Relaxed structures from a DFT study of the gas-phase ligand exchange AlF3 + SiCl(CH3)3 → AlClF2 + SiF(CH3)3

They can include metastable forms and fragments. Learned potentials proposed many of the starting structures.

The products' complex (1 Al, 3 C, 1 Cl, 3 F, 9 H and 1 Si atoms, singlet), relaxed in ωB97X-D3(BJ):
18
pbc="F F F"
Al 1.367 0.398 2.299
F 3.012 0.311 2.415
F 0.518 -1.02 2.501
F 1.126 0.545 0.452
C 0.054 0.979 -2.071
H -0.71 0.696 -2.813
H 1.044 0.82 -2.526
H -0.062 2.053 -1.855
Si -0.152 -0.034 -0.539
C -1.687 0.336 0.415
H -2.568 0.058 -0.186
H -1.712 -0.236 1.354
H -1.758 1.407 0.657
C 0.223 -1.827 -0.748
H -0.541 -2.3 -1.386
H 0.221 -2.332 0.23
H 1.205 -1.979 -1.223
Cl 0.42 2.125 3.023

The reactants' complex (1 Al, 3 C, 1 Cl, 3 F, 9 H and 1 Si atoms, singlet), relaxed in ωB97X-D3(BJ):
18
pbc="F F F"
Al -2.022 -0.532 -2.014
F -3.64 -0.869 -2.048
F -1.568 1.069 -1.986
F -1.001 -1.526 -2.86
C -0.217 1.718 0.951
H -0.752 2.152 0.095
H -0.872 1.74 1.834
H 0.669 2.34 1.163
Si 0.323 -0.004 0.557
C 1.025 -0.917 2.01
H 1.967 -0.437 2.324
H 1.244 -1.965 1.754
H 0.334 -0.902 2.866
C 1.339 -0.17 -0.976
H 1.431 -1.22 -1.288
H 2.349 0.224 -0.772
H 0.906 0.403 -1.808
Cl -1.514 -1.106 0.199
